We ran rev-vdW-DF2 on *Hf(NH)Br2 → *HfNBr2 + *H on the Hf/N-terminated HfN(100) facet (remark: this method missed its lab check; the program warned about an electronic state; the barrier may be too low, as DFT didn't follow the whole path) and found that its activation barrier from the adsorbed reactant is 1.01 eV. We ran RPBE//rev-vdW-DF2 on Al(CH3)2F(ads) → Al(CH3)2(ads) + F(ads) on the Rh(211) surface (remark: the barrier may be far too high, as the path may not begin at the reactant's lowest pose) and found that its activation barrier from the adsorbed reactant is 1.18 eV and its energy of the transition state relative to the gas-phase reactant is -0.12 eV. We ran r2SCAN+rVV10//rev-vdW-DF2 on the elementary step BO* → B* + O* on the Si-terminated (111) surface of C54-TiSi2 (remark: the same calculation in rev-vdW-DF2 missed its lab check; the surface itself rearranges) and found that its activation barrier from the adsorbed reactant is 1.07 eV. We ran RPBE//rev-vdW-DF2 on H atom transfer from adsorbed CH2OH to the Si-terminated CoSi2(111) surface, leaving CHOH* and found that its activation barrier from the adsorbed reactant is 0.55 eV. When the reaction Ru(CH2CHCH2)2(cod)* → Ru(CH2CHCH2)(CH2CCH2)(cod)* + H* on Ru(0001) (cod: 1,5-cyclooctadiene) is calculated with rev-vdW-DF2 (remark: this method missed its lab check; it probably has a faster way to split), the activation barrier from the adsorbed reactant is 0.35 eV and the energy of the transition state relative to the gas-phase reactant is -1.12 eV. When H atom transfer from adsorbed TaHBr4 to the Al-terminated Al3Ta(110) surface, leaving TaBr4* is calculated with optB88-vdW//rev-vdW-DF2 (remark: the same calculation in rev-vdW-DF2 missed its lab check), the activation barrier from the adsorbed reactant is 0.52 eV. We ran r2SCAN+rVV10//rev-vdW-DF2 on Ir(CH3C(O)CC(CH3)O)(CO)2* → Ir(CO)2* + CH3C(O)CC(CH3)O* on Ir(211) (remark: the same calculation in rev-vdW-DF2 missed its lab check) and found that its activation barrier from the adsorbed reactant is 0.38 eV. When WI2(ads) → WI(ads) + I(ads) on the W(110) surface is calculated with RPBE//rev-vdW-DF2 (remark: a bond is so stretched that an adsorbate may be little more than its pieces; the path may not begin at the reactant's pose), the activation barrier from the adsorbed reactant is 0.37 eV. We ran RPBE//rev-vdW-DF2 on the reaction CHOH* → CH* + OH* on Si-terminated NbSi2(10-12) (remark: the surface itself rearranges) and found that its activation barrier from the adsorbed reactant is 0.46 eV. When the reaction chain-C6* → CCCCC* + C* on Mo(110) (chain-C6: a chain of bare carbon atoms) is calculated with rev-vdW-DF2 (remark: this method missed its lab check), the activation barrier from the adsorbed reactant is 1.50 eV. When the elementary step Ni(CH3N(CH3)CHCH(CH3)O)_ad → Ni_ad + CH3N(CH3)CHCH(CH3)O_ad on silicon-terminated NiSi2(111) is calculated with RPBE//rev-vdW-DF2, the activation barrier from the adsorbed reactant is 0.45 eV. When dissociation of adsorbed BH2OC(CH3)(CHC(CH3)(O)) into adsorbed BHOC(CH3)(CHC(CH3)(O)) and an adsorbed H atom on the (111) surface of Ni is calculated with rev-vdW-DF2 (remark: this method missed its lab check), the activation barrier from the adsorbed reactant is 0.05 eV and the energy of the transition state relative to the gas-phase reactant is -1.40 eV. We ran rev-vdW-DF2 on the dissociation of adsorbed SiHF2 into adsorbed SiHF and adsorbed F on the Ru/Si-terminated (110) surface of CsCl-type RuSi (remark: this method missed its lab check) and found that its activation barrier from the adsorbed reactant is 1.28 eV. When *CH2C(O)CHCCH → *CH2CCHCCH + *O on the Al/Ir-terminated IrAl(110) facet is calculated with optB88-vdW//rev-vdW-DF2 (remark: the same calculation in rev-vdW-DF2 missed its lab check), the activation barrier from the adsorbed reactant is 1.43 eV. When MoO(NH2)Cl3* decomposition to MoO(NH)Cl3* + H* over Mo/N-terminated β-Mo2N(001) is calculated with rev-vdW-DF2 (remark: this method missed its lab check), the activation barrier from the adsorbed reactant is 1.56 eV. When the reaction Mo(PF3)6* → Mo(PF3)5* + PF3* on Si-terminated tetragonal MoSi2(112) precovered with 15.7 Si per nm² (1.65 nm² cell) is calculated with rev-vdW-DF2 (remark: this method missed its lab check on clean surfaces' barriers; the surface itself rearranges; the layer rearranges into a lower form than its reference; the search may have missed a lower arrangement of the layer; the layer is metastable), the activation barrier from the adsorbed reactant is 1.00 eV, the reverse activation barrier from the separately adsorbed products is 1.56 eV and the energy of the transition state relative to the gas-phase reactant is -0.02 eV.